DFT results

Na4Ni3Sb2O10 [C2/m] by r2SCAN+U → Weiss temperature θ_W 13 K
V3MnFe2 [No. 123] by r²SCAN → formation energy -0.12 eV/atom
Cr2RhPt [I-4m2] by r²SCAN → plasma energy ħω_p 3.31 eV, r.m.s. Fermi speed 2.36 ×10⁵ m/s, product of resistivity and mean free path 12.0 ×10⁻¹⁶ Ω m², smallest principal plasma frequency 2.29 eV, largest principal value of ω_p 3.71 eV, ρλ product along the best axis 9.82 ×10⁻¹⁶ Ω m²
La6SiAs2S3 [C2/m] by r2SCAN+rVV10 → plasma energy ħω_p 3.49 eV, r.m.s. Fermi speed 6.38 ×10⁵ m/s, product of resistivity and mean free path 26.8 ×10⁻¹⁶ Ω m², smallest principal plasma frequency 3.40 eV, largest principal value of ω_p 3.58 eV, ρλ product along the best axis 26.1 ×10⁻¹⁶ Ω m²
Ba5AlIr2O11 [No. 62] by r²SCAN → electron mass parallel to the b-axis 30 mₑ
MnVTe3 [No. 11] by r2SCAN+rVV10 (remark: metallic, and in good metals electrons carry most of the heat) → Pugh's ductility index (B/G) 1.90, longitudinal speed of sound 3.53 km s⁻¹, transverse wave speed c_T 1.96 km s⁻¹, Debye velocity 2.19 km s⁻¹, Debye temperature T_D 222 K, minimum lattice thermal conductivity κ_min 0.48 W/(m K)
CaAl7 [No. 225] by r²SCAN → bulk modulus 72 GPa
Hf6Rh7Ga16 [No. 225] by r²SCAN → total DOS at the Fermi energy calculated with SOC 0.46 per eV per atom
K2AgNpCl8 [No. 10] by r2SCAN+U → energy above the convex hull 69 meV/atom, theoretical density 3.13 g cm⁻³
La2WMoC3 [No. 8] by r²SCAN → volume-normalised absorption cross-section of a small spherical particle in water over 400–700 nm 17 μm²/μm³, volume-normalised absorption cross-section of a small spherical particle in water over 700–1350 nm 5.6 μm²/μm³
CaCu4Ga [P-6m2] by r²SCAN → C11 140 GPa, C12 62.6 GPa, C13 80.2 GPa, C33 182 GPa, C44 48.2 GPa
TaMn2 [P63/mmc] by r²SCAN → occupation n_5d per Ta atom 4.2, Ta 5d-band center vs. E_F (occupied states) -2.21 eV, occupation n_3d per Mn atom 5.7, Mn 3d-band center vs. E_F (occupied states) -2.81 eV